γ-Sr2GeSe4, -1.5% biaxial strain in the (001) plane / DFT-r2SCAN (remark: without LO-TO splitting) / highest Γ-point phonon frequency: 287 1/cm
monoclinic TiMo2S5Se (space group Cm), on the lattice of Hf2TiS5Se / rVV10 (remark: without LO-TO splitting) / highest Γ-point phonon frequency: 396 1/cm